Calculated properties

We ran r²SCAN+rVV10 with HSE06 band edges on a rhombohedral Al$_4$C$_3$(0001)/monoclinic ScAl$_3$N$_4$(010) [wurtzite (11-20)] junction and found that its valence offset (film less substrate) is 1.41 eV and its conduction offset (film less substrate) is -1.48 eV.

We ran r²SCAN+rVV10 with HSE06 band edges on P21 HfZrO4(001) [ferroelectric hafnia (100)] on R3m Sb2TeSe2(0001) and found that its valence offset (film less substrate) is -3.67 eV and its conduction offset (film less substrate) is 1.55 eV.

When cubic FeRh(110) on tetragonal CrO$_2$(100) is calculated with r²SCAN+rVV10, the work of separation is 2.56 J/m², the shortest distance across is 1.82 Å and the contact potential is -1.64 eV.

We ran r²SCAN+rVV10 with HSE06 band edges on Pmmn RuB2(110) on Pnnm InS(100) (remark: this method failed a lab check: a barrier's change between two metals on one substrate) and found that its electron barrier is -0.0886 eV and its hole barrier is 1.98 eV.

We ran r²SCAN+rVV10 on MAX-phase Zr$_2$InN(0001) on cubic HfN(100) and found that its work of separation is 2.69 J/m², its shortest distance across is 2.77 Å and its contact potential is 2.41 eV.

We ran r²SCAN+rVV10 on tetragonal SnO(001) on cubic NaCl(100), coincidence cell 2 and found that its work of separation is 0.174 J/m², its shortest distance across is 3.66 Å and its interface dipole is 0.0478 eV.

When a cubic RbBr(100)/tetragonal TeO$_2$(100) junction is calculated with r²SCAN+rVV10 with HSE06 band edges, the valence offset (film less substrate) is 0.356 eV and the conduction offset (film less substrate) is 1.59 eV.

We ran r²SCAN+rVV10 on Pnma HfSi(001) on Pnma P2O5(100) (remark: this method failed a lab check: work of separation) and found that its work of separation is 0.479 J/m².

We ran r2SCAN meta-GGA on Ta2Ga in I4/mcm and found that its net magnetic moment is 0.00 μB/atom.

When WS2 on SnSe2 is calculated with r²SCAN+rVV10 with HSE06 band edges (remark: this method failed a lab check: barrier for holes), the hole barrier from the lower sheet into the upper is -0.640 eV.

When fcc Pb(110) on monoclinic As$_2$Se$_3$(010) is calculated with r²SCAN+rVV10 (remark: this method failed a lab check: work of separation), the work of separation is 0.409 J/m².

When Im-3m Ta(110) on R-3m RbLaO2(10-14) is calculated with r²SCAN+rVV10 (remark: this method failed a lab check: work of separation), the work of separation is 1.43 J/m².

When Zn0.5Mg0.5S0.4375Se0.1875Te0.375/ZnSe on ZnSe(110) is calculated with HSE06+SOC, the electron barrier from the first layer into the second is -0.356 eV, the hole barrier from the first layer into the second is 0.231 eV, the computed first layer's gap is 2.45 eV and the computed second layer's gap is 2.32 eV.

When tetragonal C2 Hf3 Rh2 in I4/mmm, tetragonal is calculated with r2SCAN meta-GGA, the net magnetic moment is 0.00 μB/atom.

We ran HSE06+SOC on the In$_x$Ga$_{1-x}$As (x = 0.25)/In$_{0.1875}$Al$_{0.3125}$Ga$_{0.5}$As$_{0.4375}$P$_{0.5625}$ heterojunction, pseudomorphic on In$_{0.25}$Al$_{0.75}$As(001) and found that its electron barrier from the first layer into the second is 0.572 eV, its hole barrier from the first layer into the second is 0.299 eV, its computed first layer's gap is 0.860 eV and its computed second layer's gap is 1.73 eV.

When monoclinic HgCdO$_2$(11$\bar{1}$) on rhombohedral LaCuO$_2$(01$\bar{1}$2) is calculated with r²SCAN+rVV10, the work of separation is 0.852 J/m², the shortest distance across is 2.31 Å and the interface dipole is 0.310 eV.

When tetragonal La$_2$O$_2$Te(102) on cubic Ge(100), coincidence cell 2 is calculated with r²SCAN+rVV10, the shortest distance across is 1.98 Å and the interface dipole is -2.18 eV.

We ran r²SCAN+rVV10 on tetragonal TeO$_2$(101) on hexagonal MgTe(10$\bar{1}$0), coincidence cell 2 and found that its work of separation is 0.609 J/m², its shortest distance across is 1.93 Å and its interface dipole is -1.07 eV.

When rhombohedral zirconium monoboride in R$\bar{3}$m, rhombohedral is calculated with r2SCAN meta-GGA, the net magnetic moment is 0.00 μB/atom.

When Fm-3m TaN(100) on I41/amd Sn(110) is calculated with r²SCAN+rVV10, the work of separation is 1.48 J/m², the shortest distance across is 2.92 Å and the contact potential is -1.49 eV.

When L10 MnPt(001) on fcc Au(110), coincidence cell 2 is calculated with r²SCAN+rVV10, the work of separation is 3.36 J/m², the shortest distance across is 2.66 Å and the contact potential is -0.585 eV.

When amorphous SiO$_2$/HfO$_2$ with a mixed-oxide dipole layer (75% Yb, 25% La) is calculated with r2SCAN meta-GGA (remark: a learned potential made the glass), the threshold shift is -0.510 V, the added thickness is 2.58 Å and the energy per cation from its crystalline oxide is -0.014 eV.

We ran r²SCAN+rVV10 with HSE06 band edges on P4/mmm NbRu(101) on P-4m2 AlInP2(100) [zincblende (110)] (remark: this method failed a lab check: a barrier's change between two metals on one substrate) and found that its electron barrier is 1.06 eV and its hole barrier is 1.13 eV.

When Pnma YF3(010) on C2221 BaNb2O6(010) is calculated with r²SCAN+rVV10 with HSE06 band edges, the valence offset (film less substrate) is -3.05 eV and the conduction offset (film less substrate) is 2.92 eV.